- interstitial nitrogen near the interface of SiO2 on Si3N4, 1.1 Å deep in a-SiO2 from interface 2, 1 N + 1 Si bonded in charge state +1, 3 Si bonded in charge state -3: r2SCAN (remark: one site in one model; includes a wider rearrangement of the stack; the defect moves or rebonds away from this site; not converged with the cell's size; an unsure charge correction; the same calculation in HSE06 missed its lab check) U_eff (q = -2) -0.79 eV
- As vacancy near the interface of Al2O3 on As-terminated In0.5Ga0.5As(001), depth 6.8 Å into In0.5Ga0.5As from interface 1 (top As-terminated In0.5Ga0.5As(001)/Al2O3 interface), bonded to 2 Ga and 2 In: HSE06 (remark: one site in one model; this method missed its lab check) U_eff (q = +2) -0.61 eV, U_eff (q = +1) 1.31 eV, U_eff (q = 0) -0.09 eV
- interstitial H near the interface of ZrO2/SiO2 on Si(001), 0.3 Å into the amorphous SiO2 from interface 4, the lower (001) face of Si against SiO2, bonded to 1 O at charge +1, bonded to 1 Si at charge -1: TASK (remark: one site in one model; its depth differs with its charge; the same calculation in HSE06 missed its lab check) U_eff (q = 0) -1.18 eV
- In replacing P near the interface of Al2O3 on In-terminated InP(001), 4.7 Å into the InP from interface 2, the lower cation-terminated (001) face of InP against Al2O3, at a site bonded to 4 In: HISS (remark: one site in one model; includes a wider rearrangement of the stack; not converged with the cell's size; the same calculation in HSE06 missed its lab check) U_eff (q = +3) 0.16 eV, U_eff (q = +2) 0.22 eV